r²SCAN gives gallium at the Σ7 (21-30)[0001] symmetric tilt grain boundary in hcp ruthenium (substituted for the most compressed Ru atom, one solute atom per 0.61 nm² of grain boundary) (remark: this method missed its lab check) an E_seg relative to a substitutional site in bulk Ru (negative if bound) of -0.77 eV.